Computed values

According to PET-OMat-S (machine-learned potential), Ga3AlBSb5 (R3m) (+3% biaxial strain in the (0001) plane) has an energy relative to the unstrained cell of 15.74 meV/atom and a mean in-plane stress, positive in tension of 2.929 GPa. At the r2SCAN+rVV10 level, Hf$_2$Zr$_2$SSe$_7$ (P3m1) (biaxial ε$_∥$ = +1.5%, (0001) plane) shows an energy relative to the unstrained cell of 4.859 meV/atom and a mean in-plane stress, positive in tension of 2.093 GPa. According to EAM (force field), L12 Pt$_3$Ag (Pm$\bar{3}$m) (+1% [110] uniaxial strain, lateral dimensions fixed) has an energy relative to the unstrained cell of 1.605 meV/atom and a uniaxial stress, positive in tension of 3.325 GPa. According to DFT (r2SCAN), monoclinic Cu$_2$GeS$_3$ (Cc) ([001], [010] shear strain component = +1.12%) has an energy relative to the unstrained cell of 0.284 meV/atom and a shear stress of 0.439 GPa.